DFT results

r2SCAN-D4/SMD//B3LYP-D4 with 12 explicit outer waters run on aqueous [TiCl(OH)4(H2O)]⁻/[TiCl(OH)4(H2O)]²⁻ couple (remark: the method's mean absolute error on like measurements is 0.30 V) finished: standard electrode potential vs SHE = -1.22 V
ωB97M-V/C-PCM//B3LYP-D4 with no outer waters and a literature proton hydration energy run on aqueous [TiCl5(H2O)]⁻/[TiCl5(H2O)]²⁻ couple (remark: the same calculation in ωB97M-V/SMD missed its lab check) finished: standard electrode potential vs SHE = 0.77 V
ωB97M-V/SMD//B3LYP-D4 with no outer waters run on aqueous reduction reaction [TiF(OH)4]⁻ + H2O + H⁺ + e⁻ ⟶ [TiF(OH)3(H2O)2]⁻ (remark: this method missed its lab check; the method's mean absolute error on like measurements is 0.49 V) finished: standard electrode potential vs SHE = -0.55 V
PBE0-D3(BJ)/SMD//B3LYP-D4 with 12 explicit outer waters run on the aqueous half-reaction [AsO2(HPO4)(OH)]²⁻ + 2 H⁺ + 2 e⁻ ⇌ [As(PO4)(OH)2]²⁻ + H2O, ligand, in any protonation state: phosphate (remark: the method's mean absolute error on like measurements is 0.19 V) finished: standard electrode potential vs SHE = 0.40 V
ωB97M-V/C-PCM//B3LYP-D4 with no outer waters run on aqueous reduction [VOF2(H2O)3] + H⁺ + e⁻ → [VF2(OH)(H2O)3] (remark: the same calculation in ωB97M-V/SMD missed its lab check) finished: standard electrode potential vs SHE = 0.53 V
LC-ωPBE-D3(BJ)/SMD//B3LYP-D4 with no outer waters and a literature proton hydration energy run on the aqueous half-reaction [CrF3(H2O)3] + e⁻ ⇌ [CrF3(H2O)2]⁻ + H2O (remark: the same calculation in ωB97M-V/SMD missed its lab check; the method's mean absolute error on like measurements is 0.44 V; a structure keeps a stray imaginary mode) finished: standard electrode potential vs SHE = -0.71 V
PBE0-D3(BJ)/SMD//B3LYP-D4 with no outer waters run on the aqueous half-reaction [TeOF2(OH)3]⁻ + 2 H⁺ + 2 e⁻ ⇌ [TeF2(OH)3]⁻ + H2O (remark: the same calculation in ωB97M-V/SMD missed its lab check; the method's mean absolute error on like measurements is 0.38 V) finished: standard electrode potential vs SHE = 1.07 V
ωB97M-V/C-PCM//B3LYP-D4 with no outer waters run on aqueous reduction reaction [AsO2(C2O4)(OH)]²⁻ + 2 H⁺ + 2 e⁻ ⟶ [AsO(C2O4)(OH)]²⁻ + H2O, ligand, in any protonation state: oxalate (remark: the same calculation in ωB97M-V/SMD missed its lab check) finished: standard electrode potential vs SHE = 0.46 V
ωB97M-V/SMD//B3LYP-D4 with 12 explicit outer waters run on cathodic reaction of [Sn(C2O4)(OH)3(H2O)]⁻ with 2 H⁺ and 2 e⁻ to give [Sn(C2O4)(OH)(H2O)]⁻ and 2 H2O in aqueous media, ligand, in any protonation state: oxalate (remark: the method's mean absolute error on like measurements is 0.19 V) finished: standard electrode potential vs SHE = 0.09 V
ωB97M-V/SMD//B3LYP-D4 with no outer waters run on aqueous [SnCl2(OH)2(H2O)2]/[SnCl2(H2O)] couple, [SnCl2(OH)2(H2O)2] + 2 H⁺ + 2 e⁻ ⇌ [SnCl2(H2O)] + 3 H2O (remark: this method missed its lab check; the method's mean absolute error on like measurements is 0.49 V) finished: standard electrode potential vs SHE = 0.45 V
PBE0-D3(BJ)/SMD//B3LYP-D4 with no outer waters and a literature proton hydration energy run on aqueous [VF5(OH)]⁻/[VF5(OH)]²⁻ couple (remark: the same calculation in ωB97M-V/SMD missed its lab check; the method's mean absolute error on like measurements is 0.38 V) finished: standard electrode potential vs SHE = 1.33 V
LC-ωPBE-D3(BJ)/SMD//B3LYP-D4 with no outer waters and a literature proton hydration energy run on the aqueous half-reaction [TiF3(H2O)3]⁺ + e⁻ ⇌ [TiF3(H2O)3] (remark: the same calculation in ωB97M-V/SMD missed its lab check; the method's mean absolute error on like measurements is 0.44 V) finished: standard electrode potential vs SHE = 0.28 V